Crystal; Case; Method; Remark; E_seg at the most stable site vs. the same site type in bulk CuAl₂ (negative if bound) [eV]
Co_Al substitution at the (112)[11̄0] STGB in θ-CuAl₂; number of solute atoms per unit GB area = 1.21 nm⁻²; r2SCAN meta-GGA; "not checked against measurements; may include another fault beside the boundary; a lower structure may exist; a lower, rearranged form isn't counted"; -1.07